First-principles data

Ga3AlAs3Sb (R3m), -1.2% biaxial strain in the (0001) plane / PET-OMat-S+D3(BJ) (machine-learned potential) / volume per atom 24 Å³ per atom
Nb₁₂Ta₂Ti (I4/m), -1.5% uniaxial strain along [001] / hybrid DFT (HSE06) / DOS within ~0.4 eV of E_F 1.166 states/eV per atom / elastic strain energy 1.647 meV/atom / uniaxial normal stress (compression negative) -2.025 GPa
orthorhombic perovskite CaO₃V / DFT (PBEsol) / DOS within ~0.4 eV of E_F 0.369 states/eV per atom / spin polarization near E_F 12.99 % / maximum local spin moment 0.187 Bohr magnetons
CGaMo₂ MAX phase (P6₃/mmc), -0.8% uniaxial strain along [0001] / LDA (VWN) / DOS within ~0.2 eV of E_F 0.577 states/eV per atom